Simulation summary

crystal & symmetry & system & method & remark & result & measured \\
\hline
CoCu & P6̄m2, No. 187 & +1% [112̄0] uniaxial strain & PBEsol & - & net moment 0.8 μB/atom & - \\
ZrSi₅C₃Ge₃ & P3m1, No. 156 & - & PBEsol & - & energy of formation 0.1 eV/atom & - \\
Cd3BiPAs2 & P-6m2 & - & LDA & - & density of states within about 0.2 eV of the Fermi level 0.207 states/eV per atom & - \\
Sn & Pm3̄m, No. 221 & - & PBEsol & - & density of states within about 0.4 eV of the Fermi level 0.551 states/eV per atom; highest zone-centre vibration of the computed cell 118.9 cm⁻¹ & - \\
TaIr₂Ag & Fm3̄m, No. 225 & - & PET-OMat-S (machine-learned potential) & - & lowest optical phonon at the zone centre (negative if imaginary) 129.1 cm⁻¹ & - \\
SrCaAl2O6 & P4/mmm & at 3 GPa & PBE & - & density of states within about 0.2 eV of the Fermi level 0.636 states/eV per atom & - \\
AlZrN2 & R-3m & - & PET-MAD-S 1.6 (machine-learned potential) & - & shear modulus (Hill average) 146.2 GPa; Young's modulus (Hill average) 364.4 GPa; elastic constant C11 438.2 GPa; elastic constant C12 169.6 GPa; elastic constant C13 95.56 GPa; elastic constant C33 555.1 GPa & - \\
TiP-type ZrAs & - & - & PBEsol & - & bulk modulus 130 GPa & - \\
Ti₃TaO₈ & Immm, No. 71 & - & PBEsol & - & density 5.814 g/cm³; mean distance to the nearest neighbour 1.970 Å; lattice constant a 5.951 Å; lattice constant b 6.563 Å; lattice constant c 6.618 Å; mean distance from the Ta site to its 6 nearest neighbours 1.990 Å & - \\
Hf₂SnSiO₈ & I4̄m2, No. 119 & - & LDA & doubtful & hole mass (harmonic mean over directions) 3.433 m_e & - \\
Sr₂TiSnO₆ & P4mm, No. 99 & - & LDA & - & volume 12 Å³/atom & - \\
RbSnBr₃ & Pm3̄m, No. 221 & under 2 GPa & PW91 & without LO-TO splitting & top optical phonon 118 cm-1 & - \\
Zn₃InAlO₆ & R3m, No. 160 & under 3 GPa & PET-MAD-S 1.6 (machine-learned potential) & - & volume 12 Å³/atom & - \\
Cd₅HgTe₆ & C2/m, No. 12 & - & r2SCAN & - & energy of formation -0.4 eV/atom & - \\
Fe4Co & Fmmm & - & LDA & - & net moment 2.1 μB/atom & - \\
Na₃AgMnO₃ & Cc, No. 9 & - & r2SCAN & - & largest spin moment on one atom 4.260 μB & - \\
TiSnS₄ & P3m1, No. 156 & +2% isotropic strain within the (0001) plane & PBE+D3(BJ) & - & lattice constant a 3.600 Å; lattice constant c 11.34 Å; density 3.847 g/cm³; mean distance to the nearest neighbour 2.514 Å; shortest distance from Sn to its first shell of neighbours 2.563 Å; longest distance from Sn to its first shell of neighbours 2.565 Å & - \\
chalcopyrite AgGaSe₂ & - & - & PBEsol & - & lattice constant a 5.917 Å; lattice constant c 11.11 Å; density 5.733 g/cm³; mean distance to the nearest neighbour 2.470 Å & a = 5.991, c = 10.885 Å (chalcopyrite, 301 K, X-ray powder diffraction), density 5.84 g/cm³ (chalcopyrite, X-ray) \\
In₂AlP₃ & P3̄m1, No. 164 & P3̄m1 chemical order, 17% hetero-pairs & LAK & doubtful: it includes the strain energy of another functional's geometry & energy of formation -0.1 eV/atom & - \\
CuScTe2 & R-3m & - & PET-OMAD-S (machine-learned potential) & - & volume 23 Å³/atom & - \\
Ca₂SSe & P3m1, No. 156 & at the lattice parameters of Cd₂SSe & HSE06@PBE & - & calculated smallest direct gap 4.642 eV & - \\
SbTaF8 & C2/m & - & PBE+D3(BJ) & - & energy of formation -2.6 eV/atom & - \\
SnGeO₄ & - & free-standing 2D crystal, uniaxially strained by +1.6% along a shortest lattice vector, transverse dimensions unchanged & PBE & - & ionization energy 8.3 eV & - \\
Ba₃GeSe₄ & Pm3̄m, No. 221 & - & MACE-MPA-0 (machine-learned potential) & - & shear modulus (Hill average) 22.45 GPa; Young's modulus (Hill average) 57.42 GPa; elastic constant C11 96.21 GPa; elastic constant C12 16.75 GPa; elastic constant C44 15.03 GPa & - \\